First-principles data

## diamond cubic elemental silicon, substitutional Ag atom, charge -2, spin 1/2, about C1 symmetry, nucleus: Si with 4 Si at 2.36 to 2.37 Å, 5.84 Å from the atom with the most spin
DD-PBE0 on HSE06 geometries results
remark: rough, as it's sensitive to the k-mesh; the isotropic part lacks core polarization
isotropic ²⁹Si hyperfine parameter A_iso: -21.0 MHz
b(²⁹Si) (A∥ = a + 2b): -3.49 MHz

## 4H-carborundum (P6_3mc, #186), complex formed by F incorporated on the C sublattice and the F interstitial, 4H polytype, charge +1, spin 1/2, on the quasi-cubic site of C, about C1 symmetry, nucleus: Si with 4 C at 1.89 to 1.91 Å, 3.26 Å from the atom with the most spin
hybrid DFT (HSE06) results
remark: probably depends on the cell's size; the isotropic part lacks core polarization
isotropic ²⁹Si hyperfine parameter A_iso: -131 MHz
b(²⁹Si) (A∥ = a + 2b): -0.48 MHz

## zinc-blende SiGe (F-43m), interstitial Fe, an ordered alloy, charge 0, spin 1, about Td symmetry, nucleus: Si with 4 Ge at 2.40 to 2.42 Å and 1 Fe at 2.42 Å, 2.42 Å from the atom with the most spin, mean of 4 alike
PBEsol on HSE06 geometries results
remark: the isotropic part lacks core polarization
isotropic ²⁹Si hyperfine parameter A_iso: 5.75 MHz
b(²⁹Si) (A∥ = a + 2b): 1.74 MHz

## β-trisilicon tetranitride, Fe interstitial, charge -2, spin 1, about Cs symmetry, nucleus: Si with 4 N at 1.79 to 1.89 Å and 1 Fe at 2.29 Å, 2.29 Å from the atom with the most spin, mean of 2 alike
PBEsol on HSE06 geometries results
remark: the isotropic part lacks core polarization
isotropic ²⁹Si hyperfine parameter A_iso: 44.8 MHz
b(²⁹Si) (A∥ = a + 2b): 1.04 MHz

## alpha-quartz silicon dioxide, complex formed by Al incorporated on the Si sublattice and C incorporated on the Si sublattice, charge +1, spin 1, about C1 symmetry, nucleus: Si with 4 O at 1.59 to 1.68 Å, 4.41 Å from the atom with the most spin
DD-PBE0 on HSE06 geometries results
remark: the isotropic part lacks core polarization
isotropic ²⁹Si hyperfine parameter A_iso: 16.4 MHz
b(²⁹Si) (A∥ = a + 2b): 0.41 MHz

## sinoite (disilicon dinitride oxide), O-on-N antisite defect, charge 0, spin 1/2, about C1 symmetry, nucleus: Si with 1 O at 1.62 Å and 2 N at 1.75 Å, with the most spin
PBEsol on HSE06 geometries results
remark: this charge is never the stable one; the isotropic part lacks core polarization
isotropic ²⁹Si hyperfine parameter A_iso: -946 MHz
b(²⁹Si) (A∥ = a + 2b): -55.6 MHz